First-principles data

SnGeSSe3 in #156 was studied in r2SCAN+rVV10 (remark: doubtful: it includes the strain energy of another functional's geometry), where its formation energy equals -0.30 eV per atom.
Within PET-OMat-S (machine-learned potential), HfTaNbTiO8 in #35 is found to have a volume of 12.1 Å³ per atom.